1. Sc5S6 [C2/m]: r2SCAN meta-GGA elastic constant (C11) 162 GPa, elastic constant (C12) 40.3 GPa, elastic constant (C13) 55.1 GPa, elastic constant (C22) 165 GPa, elastic constant (C23) 55.6 GPa, elastic constant (C33) 150 GPa
2. Bi4Au3Pd2 [C2/m]: r2SCAN meta-GGA absorption of a small sphere in water (400 to 700 nm) 14 μm²/μm³, absorption of a small sphere in water (700 to 1350 nm) 4.4 μm²/μm³
3. Cs2B12Br12 [R-3]: r2SCAN+rVV10 shear modulus 4.2 GPa, Young's modulus 11.1 GPa, Poisson ratio 0.32, density 3.47 g/cm³, hydrostatic bulk modulus 10.4 GPa, universal anisotropy index 0.80
4. Fe2Dy2Si2C [C2/m]: r2SCAN meta-GGA states at the Fermi level per eV per atom of its element (Dy 5d) 0.33, states at the Fermi level per eV per atom of its element (Fe 3d) 0.56, states at the Fermi level per eV per atom of its element (Si 3p) 0.14, states at the Fermi level per eV per atom of its element (C 2p) 0.084
5. AuNa2Sb2 [C2/m]: r2SCAN+rVV10 states at Fermi level with spin-orbit coupling 0.30 per eV per atom
6. Pt8Y [I4/mmm]: r2SCAN meta-GGA field gradient Vzz (Y) -0.50 ×10²¹ V/m², field gradient's asymmetry (Y) 0.00
7. Mg2ZnO3 [Cc]: r2SCAN meta-GGA electrons per atom (filled shells, Zn 3d) 9.9, band centre from the valence band top (filled shells, Zn 3d) -3.99 eV, electrons per atom (filled shells, O 2p) 5.5, band centre from the valence band top (filled shells, O 2p) -1.85 eV
8. Er2Nb3Ge4 [Pnma]: r2SCAN meta-GGA nearest neighbours (Ge–Ge) 2.60 Å, nearest neighbours (Nb–Ge) 2.63 Å, nearest neighbours (Er–Ge) 2.83 Å
9. Mn3LiCl8 [C2/m]: r2SCAN+U+rVV10 magnetisation 0.62 T, spin polarisation at Fermi level 100 %
10. BiSn3Pt4Ba2 [P-4m2]: r2SCAN meta-GGA width of hyperbolic range 0.00 eV, mean interband ε2 from 800 to 2500 nm 37
11. WMnZn2O6 [P21/c]: r2SCAN+U volume 10.8 Å³/atom
12. WFeP [P21/m]: r2SCAN meta-GGA magnetisation 0.023 T, spin polarisation at Fermi level 12 %
13. Al2Ni8As [Immm]: r2SCAN meta-GGA nearest neighbours (Ni–As) 2.23 Å, nearest neighbours (Ni–Al) 2.42 Å, nearest neighbours (Ni–Ni) 2.46 Å
14. Tl3V2Cl9 [Cm]: r2SCAN+U+rVV10 band centre from the valence band top (filled shells, Cl 3p) -2.64 eV
15. Fe2K3Cl9 [P-3m1]: r2SCAN+U+rVV10 shifted to the HSE06 gap refractive index at long wavelengths 1.91, electronic permittivity 3.66, refractive index at 589 nm 2.03, birefringence at long wavelengths 0.016, birefringence at 589 nm 0.027, Abbe number 7.9
16. EuGa2Al2 [I4/mmm]: r2SCAN meta-GGA formation energy -0.49 eV/atom
17. ordered Ba0.5Sr0.5MoO3 [I4/mmm]: HSE06 hybrid DFT sizes of the largest moments within atomic spheres (Mo) 0.94 μB
18. Al2Ir2NiCrV2 [P-4m2]: r2SCAN meta-GGA mean Bader basin volume (V) 9.4 Å³, mean Bader basin volume (Cr) 12.1 Å³, mean Bader basin volume (Ni) 13.7 Å³, mean Bader basin volume (Ir) 24.9 Å³, mean Bader basin volume (Al) 5.2 Å³
19. SiC2N6H12F6 [C2/m]: r2SCAN+rVV10 hole mass (along b) 1.3 m_e, hole mass (along c) 2.0 m_e
20. Al2Co3Y [P6/mmm]: r2SCAN meta-GGA states at the Fermi level 0.53 per eV per atom
21. BaSnGeO5 [C2/c]: r2SCAN shifted to the HSE06 gap refractive index at long wavelengths 1.84, electronic permittivity 3.39, refractive index at 589 nm 1.87, birefringence at long wavelengths 0.041, birefringence at 589 nm 0.042, Abbe number 40
22. NiCaAs2 [I4/mmm]: r2SCAN meta-GGA interband ε2 (0.5 eV) 133, interband ε2 (0.75 eV) 40, interband ε2 (1 eV) 18, interband ε2 (1.25 eV) 15, interband ε2 (1.5 eV) 11, interband ε2 (2 eV) 8.8
23. Au2Pd5Y [Pbam]: r2SCAN meta-GGA mean interband ε2 from 800 to 2500 nm 40
24. Sr2NpVO6 [P21/c]: r2SCAN meta-GGA bulk over shear modulus 2.31, longitudinal sound speed 5.88 km/s, transverse sound speed 3.08 km/s, mean sound speed 3.45 km/s, Debye temperature 430 K, minimum lattice thermal conductivity 1.2 W/(m K)